Simulation summary

Q: What does r2SCAN give for Cs2PtAu2(CN)6 (C2/m)?
A: The ρ_calc is 4.19 g/cm^3, the signed distance to the hull of all other phases (positive above) is 310 meV per atom and the E_coh is 5.07 eV atom⁻¹.

Q: What does r2SCAN give for TiCo2Pt (P4/mmm)?
A: The ρ_calc is 11.61 g/cm^3, the signed distance to the hull of all other phases (positive above) is 5 meV per atom, the E_coh is 5.45 eV atom⁻¹ and the electronic DOS g(E_F) is 0.56 per eV per atom.